{"compound": "C3S2 (carbon subsulfide)", "space_group": "Cmce, No. 64", "system": "pressure: 0.5 GPa", "method": "r2SCAN+D3(BJ)", "volume [Å³/atom]": 19.8}
{"compound": "AgZrRuRh", "space_group": "F-43m, No. 216", "system": "lattice fixed to that of MgZrRuRh", "method": "rSCAN", "density of states within about 0.2 eV of the Fermi level [states/eV per atom]": 1.048, "mean Fermi velocity [10⁵ m/s]": 2.715}
{"compound": "Ca3Ag2Ga", "space_group": "Cmmm, No. 65", "method": "DFT-r2SCAN", "volume [Å³/atom]": 24.7}
{"compound": "YZn2Ga2", "space_group": "I4/mmm, No. 139", "system": "pressure: 1.5 GPa", "method": "AM05", "calculated band gap [eV]": 0.00}
{"compound": "GaAlNP", "space_group": "P222_1, No. 17", "method": "PET-OMAD-S (machine-learned potential)", "formation energy [eV/atom]": -0.53}
{"compound": "ReMo2S4SeTe", "space_group": "Cm", "method": "DFT (LDA)", "remark": "doubtful: it includes the strain energy of another functional's geometry", "energy of mixing from Mo3S4SeTe and Re3S4SeTe in the Cm structure [meV/atom]": 22.33}
{"compound": "δ-Al3Ni2", "system": "-2% uniaxial deformation along [11-20]", "method": "DFT-HSE06", "calculated band gap [eV]": 0.00}
{"compound": "ordered Cd0.5Zn0.5PbAs2", "space_group": "I-4, No. 82", "method": "DFT-HSE06", "density of states within about 0.2 eV of the Fermi level [states/eV per atom]": 0.016}
{"compound": "h-BN", "space_group": "P63/mmc", "method": "r2SCAN+rVV10", "lowest optical phonon at the zone centre (negative if imaginary) [cm⁻¹]": 52.26}
{"compound": "Cs2IF", "space_group": "P4/mmm, No. 123", "method": "PET-OMAD-S (machine-learned potential)", "remark": "doubtful: the cell and its end members may not have kept one structure", "energy of mixing from CsF and CsI in the Fm-3m structure [meV/atom]": 224.9}
{"compound": "Ba2Ca2P2O", "space_group": "I4/mmm, No. 139", "method": "mBEEF", "mean electron effective mass [m_e]": 0.32}
{"compound": "BaHfP2O8", "space_group": "P-3m1, No. 164", "method": "MACE-MPA-0 (machine-learned potential)", "volume [Å³/atom]": 15.7}
{"compound": "MoFeCoPb", "space_group": "F-43m, No. 216", "method": "DFT (LDA)", "volume [Å³/atom]": 13.9}
{"compound": "epsilon-dititanium nitride", "space_group": "P4_2/mnm, No. 136", "system": "(110) biaxial strain, ε∥ = -3%, ε⊥ = 0", "method": "r2SCAN-L", "calculated band gap [eV]": 0.00}
{"compound": "Hf2PtPd", "space_group": "Amm2", "method": "MACE-MPA-0 (machine-learned potential)", "volume [Å³/atom]": 18.7}
{"compound": "Mo2O3", "space_group": "R-3c", "system": "+1% uniaxial strain along [11-20]", "method": "DFT-HSE06", "density of states within about 0.2 eV of the Fermi level [states/eV per atom]": 0.107}
{"compound": "Cu2GaBS4", "space_group": "I-4", "method": "PET-OMat-S (machine-learned potential)", "formation energy [eV/atom]": -0.46}
{"compound": "Sr8RuIr3", "space_group": "Pm-3m, No. 221", "method": "LAK", "volume [Å³/atom]": 33.2}
{"compound": "TlAlMo2O8 (thallium aluminum molybdate)", "space_group": "P-3m1, No. 164", "method": "DFT-PBEsol", "lowest optical phonon at the zone centre (negative if imaginary) [cm⁻¹]": 26.85, "mean electronic relative permittivity": 3.450, "long-wavelength refractive index (mean over directions)": 1.857}
{"compound": "zinc-blende cadmium sulfide", "system": "-1.5% uniaxial deformation along [111]", "method": "PBEsol on HSE06 bands + SOC", "electron mobility at 300 K (mean over directions) [cm²/(V s)]": 420.6, "electron mobility at 300 K (along the stress) [cm²/(V s)]": 408.5, "electron mobility at 300 K (across the stress, on average) [cm²/(V s)]": 426.6, "hole mobility at 300 K (mean over directions) [cm²/(V s)]": 38.18, "hole mobility at 300 K (along the stress) [cm²/(V s)]": 71.21, "hole mobility at 300 K (across the stress, on average) [cm²/(V s)]": 21.67, "experiment": "unstrained CdS (hexagonal, P63mc): hole mobility = 50 cm²/(V s) (300 K, highest reported); unstrained CdS (sphalerite, F-43m): electron mobility = 20 cm²/(V s)"}
{"compound": "RbKPb2Sb2", "space_group": "P4mm", "method": "vdW-DF-cx", "formation energy [eV/atom]": -0.32}
{"compound": "LiTlZrF6", "space_group": "P312, No. 149", "system": "-1.5% biaxial strain parallel to (0001)", "method": "DFT-r2SCAN", "volume [Å³/atom]": 16.8}
{"compound": "In2AlAs2Sb", "space_group": "Cm, No. 8", "method": "DFT-HSE06", "calculated band gap [eV]": 0.78}
{"compound": "Sr2AgZn", "space_group": "P4/mmm, No. 123", "method": "DFT-PBEsol", "bulk modulus [GPa]": 30}